Q: What does r2SCAN+rVV10 give for the ligand transfer F* + HCl → Cl* + HF, which hands Cl to a top Zr atom (originally bonded to 6 F) on β-ZrF4 (-111) facet (1.80 nm² surface cell)?
A: The Bader charge of the reacting Zr atom at the transition state is 2.87 e, the Bader charge of the reacting F atom at the transition state is -0.69 e, the Bader charge of the reacting H atom at the transition state is 0.55 e and the Bader charge of the reacting Cl atom at the transition state is -0.52 e.

Task: estimate the r2SCAN+rVV10 result for the reaction O-ZrCl3* + H → O-ZrCl2* + HCl (ligand's removal by a hydrogen atom; following O-H* + ZrCl4 → O-ZrCl3* + HCl; the grafted Zr is bonded to one O and one OH of the surface) on SiO2(101) (α-cristobalite, 4.9 single silanols/nm²) (1.63 nm² supercell) (remark: charges from the smooth valence density).
Answer: Bader charge of the reacting Zr atom at the transition state 2.40 e, Bader charge of the reacting Cl atom at the transition state -0.52 e and Bader charge of the reacting H atom at the transition state 0.05 e